{"formula": "Dion–Jacobson CsLaTa2O7", "xc": "r²SCAN+rVV10", "ρ_calc [g/cm³]": 7.26, "crystal binding energy relative to isolated atoms [eV/atom]": 7.05}
{"formula": "Yb7Au3", "sg": "P6_3mc", "xc": "GGA-PBE", "ρ_calc [g/cm³]": 10.22, "decomposition energy (negative if stable) [meV/atom]": -3, "crystal binding energy relative to isolated atoms [eV/atom]": 2.70, "DOS at EF [per eV per atom]": 0.87}
{"formula": "Ba2La2Co4O11", "sg": "Cmmm", "xc": "r²SCAN+U", "ρ_calc [g/cm³]": 6.58, "decomposition energy (negative if stable) [meV/atom]": 38, "DOS at EF [per eV per atom]": 0.14}
{"formula": "VCrP", "sg": "Pnma", "xc": "GGA-PBE", "ρ_calc [g/cm³]": 6.15, "decomposition energy (negative if stable) [meV/atom]": -16, "crystal binding energy relative to isolated atoms [eV/atom]": 4.98, "DOS at EF [per eV per atom]": 0.93}